Calculated properties

## 2H-AlN, Ca$_{\mathrm{Al}}$-Hf$_{\mathrm{Al}}$ pair, charge 0, atom: N with 2 Al at 1.85 Å, 1 Hf at 1.98 Å and 1 Ca at 2.23 Å, 2.0 Å from the defect
PBEsol ΔSCF on r2SCAN geometries results
remark: such values missed their lab check
ΔE$_{B}$(N 1s) relative to the perfect crystal: -0.43 eV

## α-cristobalite SiO2(101) with 4.9 single silanols per nm², N atom (in a molecule with no bond to the surface; bonded to 2 C and Hf; accepting an H bond from O; one of 4 alike) of intact adsorbed Hf(NEt2)4, coverage 0.61 per nm²
HSE06 ΔSCF on r2SCAN+rVV10 geometries results
remark: not checked against measurements; at best metastable, as a reacted form is lower
N 1s CLS referenced to N bonded to 2 C and Hf in free Hf(NEt2)4 molecule: 0.26 eV

## clean m-HfO$_{2}$(-111), N atom (in C6H18N3Zr; bonded to 2 C and Zr, and to Hf of the surface; one of 2 alike) of the adsorbed product of the step Zr(NMe2)4 → Zr(NMe2)3* + NMe2*, adsorption density 0.76 nm⁻²
PBEsol ΔSCF on r2SCAN+rVV10 geometries results
remark: not checked against measurements; the product may have lower forms
N 1s binding energy shift with respect to N bound to 2 C and one Zr in gas-phase TDMAZr: 0.45 eV